DFT results

Calculations on CaTiO3 (perovskite, 8 f.u. cell, 1 Zr in place of Ti) (stress-free, space group P1, pseudocubic axes a ≤ b ≤ c) with PBEsol (remark: not checked against measurements; the cell is polar, so this may be a frozen ferroelectric's response; includes local shifts around the defects) yield an ionic polarization from formal charges of 8.9 μC/cm².

Calculations on the neutral complex [Fe(NO3)3(H2O)2] in water (pentagonal bipyramidal, sextet, ligand bound by 5 O; ligand, in any protonation state: nitrate) with B3LYP-D4/C-PCM with 12 explicit outer waters yield a mean bond length from Fe to the ligand's O of 2.151 Å, a mean bond length from Fe to water of 2.023 Å, a number of hydrogen bonds donated to the outer waters of 4 and a number of hydrogen bonds accepted from the outer waters of 4.

With binary-encounter-Bethe (BEB) theory on Hartree-Fock orbitals with an ωB97M-V threshold, we obtain for gaseous MgEt(OH) (name: ethyl(hydroxo)magnesium) (remark: not checked against measurements) a total electron-impact ionization cross section at 10 eV of 0.184 Å², a total electron-impact ionization cross section at 12 eV of 0.578 Å², a total electron-impact ionization cross section at 15 eV of 1.75 Å², a total electron-impact ionization cross section at 20 eV of 4.12 Å², a total electron-impact ionization cross section at 30 eV of 7.35 Å² and a total electron-impact ionization cross section at 50 eV of 9.88 Å².

With PBEsol, we obtain for the polar Pca2₁ phase of Hf0.5Zr0.5O2 with 3.12 cat.% Gd and F on 1.56% of anion sites (relaxed lattice parameters and positions (zero stress), one Zr16Hf15GdO63F SQS, no configurational averaging) (remark: not checked against measurements) a mean optical permittivity of 5.28.

With r2SCAN-D4//ωB97X-D3(BJ), we obtain for gaseous OsOF2 (name: difluorooxoosmium) an electronic energy of the triplet relative to the singlet of 0.03 eV.

Calculations on the reaction Ru(CO)3(tmm·H)* + H2 → RuH(CO)3* + tmm·H2 on hydroxylated monoclinic ZrO2(-111), with 4.5 bridging OH per nm², carrying the product of O-H* + Ru(tmm)(CO)3 → O-Ru(CO)3(tmm·H)* (A = 1.33 nm² per cell) with r2SCAN+rVV10 yield a length of the new Ru-H bond in the product of 1.63 Å.

With RPBE//rev-vdW-DF2, we obtain for CH3F* dissociation to CH3* + F* at the (111) surface of copper an energy of the transition state relative to the gas-phase reactant of 1.58 eV.

With scalar-relativistic Hartree-Fock, we obtain for an isolated neutral Na–Te atom pair (lowest potential curve found, separated-atom asymptote set to zero) (remark: not checked against measurements) an interaction energy (1.3 Å apart) of 29.73 eV, an interaction energy (1.4 Å apart) of 20.90 eV, an interaction energy (1.5 Å apart) of 14.92 eV, an interaction energy (1.6 Å apart) of 10.67 eV, an interaction energy (1.8 Å apart) of 5.239 eV and an interaction energy (2 Å apart) of 2.220 eV.

Calculations on the reaction Ni(Cp)* + O* → Ni(cyclo[CCHCHCHCH])* + OH* on Ni(111) with rev-vdW-DF2 (remark: this method missed its lab check) yield an activation barrier from the separately adsorbed reactants of 1.46 eV.

Calculations on a single water molecule introduced into a-In2O3 (remaining whole or reacting to form two -OH groups) (at a site beside a void where it rests at charge 0 as two hydroxyls, with O bonded to In at 2.18 Å, In at 2.22 Å, In at 2.27 Å, and O bonded to In at 2.19 Å, In at 2.20 Å, In at 2.35 Å, Fermi level at the conduction band minimum, against water vapour) with HSE06 (remark: a learned potential made the glass; not checked against measurements, and a related check on crystals missed; without dispersion; one site in one model) yield a formation energy (charge 0) of -0.68 eV.

With HSE06 on r2SCAN+rVV10 geometries, we obtain for h-BN-like GaN with 45.8% Sc substitution on the cation sublattice, layers constrained to be planar (relaxed lattice parameters and positions (zero stress), one Ga26Sc22N48 SQS, no configurational averaging) (remark: not checked against measurements) a highest filled level relative to the wurtzite phase's (aligned at the anions) of 0.93 eV and a lowest empty level relative to the wurtzite phase's (aligned at the anions) of -0.19 eV.

Calculations on dicarbonyl(cyclopentadienyl)(ethyl)ruthenium adsorbed on AlN(0001) slab in which three of every four top aluminum atoms carry NH2 and the fourth carries NH3 (A = 1.00 nm² per cell) with rev-vdW-DF2//r2SCAN+rVV10 (remark: not checked against measurements; the polar slab has an unscreened field) yield a molecular adsorption energy (negative if bound) of -0.53 eV.